Formula	System	Theory	Remark	Energy of adsorption, negative when adsorption is favorable [eV]
SiMe2Cl2 adsorbed on a free monolayer of MoS2	0.72 intact molecules per nm²	rev-vdW-DF2//r²SCAN+rVV10	not checked against measurements	-0.37